DFT results

Formula	Functional	Atomisation energy per atom [eV/atom]	measured
rutile SnO₂	r²SCAN	4.85	cohesive energy 1370 kJ/mol (tetragonal, atomization energy at 0 K)